First-principles data

Task: estimate the ωB97X-D3(BJ) result for gaseous MnCp(C2H4)(CO)2⁻ (doublet, in loosely held pieces, anion of: dicarbonyl(cyclopentadienyl)(ethylene)manganese).
Answer: d_min(Mn–C) 1.761 Å